WYSrKO6 [F-43m, cubic] / r2SCAN / volume: 14.2 Å³ per atom
BaPuO4(OH)·H2O [P-1] / r2SCAN / volume: 12.9 Å³ per atom
SnGaMgS4 [Imma, orthorhombic] / r2SCAN / volume: 21.2 Å³ per atom
Mn6O7F5 [P1, triclinic] / r2SCAN+U / volume: 10.6 Å³ per atom